Calculated properties

Within r²SCANh, orthorhombic Ca23MgTi4O32 in Cmmm, No. 65 is found to have a net magnetic moment of 0.00 μB per atom.
Within r2SCAN, tetragonal La16VSi11 in P-4, No. 81 (remark: the magnetic order is undecided) is found to have a net magnetic moment of 0.25 μB per atom.
Within r2SCAN, monoclinic basic lead chromate (Pb2CrO5) in C2/m, No. 12 is found to have a net magnetic moment of 0.00 μB per atom.
Within r²SCAN+rVV10, monoclinic KAgPS3 in C2/m, No. 12 is found to have a net magnetic moment of 0.00 μB per atom.
KNb3O8 in P21/m was studied in r2SCAN, where its net magnetic moment equals 0.00 μB per atom.
tetragonal MnCoGe4 in I4/m, No. 87 was studied in r2SCAN, where its net magnetic moment equals 0.15 μB per atom.
tetragonal CuHg2BTe4 in I-4, No. 82 was studied in r²SCAN+rVV10, where its net magnetic moment equals 0.00 μB per atom.
monoclinic Sr3Al2P4 in C2/c, No. 15 was studied in r2SCAN, where its net magnetic moment equals 0.00 μB per atom.
trigonal Ba6Ca2Ru3TaO18 in P3m1, No. 156 was studied in r2SCAN, where its net magnetic moment equals 0.00 μB per atom.
tetragonal Ba3LaIn4 in P4/mmm, No. 123 was studied in PBEsol, where its net magnetic moment equals 0.00 μB per atom.
Within r²SCAN+D4, rhombohedral P2Te3 in R-3m, No. 166 is found to have a net magnetic moment of 0.00 μB per atom.
orthorhombic Gd2TiO5 was studied in r2SCAN (remark: the magnetic order is undecided), where its net magnetic moment equals 0.00 μB per atom.
tetragonal Nb4MoSb4 in I4/m, No. 87 was studied in r2SCAN, where its net magnetic moment equals 0.00 μB per atom.
Within PBEsol, GaZr4N3 in P63/mmc is found to have a net magnetic moment of 0.00 μB per atom.
monoclinic CsSb3O8 in C2/c, No. 15 was studied in r2SCAN, where its net magnetic moment equals 0.00 μB per atom.
Within r2SCAN, orthorhombic Sc5As2Se in Pnma, No. 62 is found to have a net magnetic moment of 0.00 μB per atom.
orthorhombic hafnium oxide (HfO2) in Pbcn, No. 60 was studied in r2SCAN, where its net magnetic moment equals 0.00 μB per atom.
orthorhombic CeNi in Cmcm, No. 63 was studied in r²SCAN+rVV10 (remark: the magnetic order is undecided), where its net magnetic moment equals 0.41 μB per atom.
Li2HfWO6 in R3 was studied in r2SCAN, where its net magnetic moment equals 0.00 μB per atom.
Within r2SCAN, ZrFeAl in Amm2 (remark: the magnetic order is undecided) is found to have a net magnetic moment of 0.16 μB per atom.
orthorhombic MnPd3Cu4 in Immm, No. 71 was studied in r2SCAN, where its net magnetic moment equals 0.00 μB per atom.
Within r2SCAN, rhombohedral Sm3AlO6 in R-3, No. 148 (remark: 4f moments left out) is found to have a net magnetic moment of 0.00 μB per atom.
Within r²SCANh, Pb15TaTe24 in P1 is found to have a net magnetic moment of 0.03 μB per atom.
rhombohedral Ti8C4O3 in R-3m, No. 166 was studied in r2SCAN, where its net magnetic moment equals 0.00 μB per atom.
Within r2SCAN, rhombohedral Mn3Nb(PO4)6 in R3, No. 146 (remark: the magnetic order is undecided) is found to have a net magnetic moment of 0.06 μB per atom.
Within PBEsol, Pb7ZnZr8O24 in P1 is found to have a net magnetic moment of 0.00 μB per atom.
triclinic Cu2ZnSnSeS3 in P1, No. 1 was studied in HSE06, where its net magnetic moment equals 0.00 μB per atom.
Within r²SCAN+rVV10, Rh2CuSb in I4/mmm is found to have a net magnetic moment of 0.00 μB per atom.
Within r2SCAN, monoclinic K2Cu2HfSe4 in C2/m, No. 12 is found to have a net magnetic moment of 0.00 μB per atom.
Within PBEsol, cubic Nb6PtCu in Pm-3, No. 200 is found to have a net magnetic moment of 0.00 μB per atom.
rhombohedral ZrNb3C4 in R-3m, No. 166 was studied in r²SCAN+rVV10, where its net magnetic moment equals 0.00 μB per atom.
Within r2SCAN, triclinic ReSi7O16 in P1, No. 1 (remark: the magnetic order is undecided) is found to have a net magnetic moment of 0.04 μB per atom.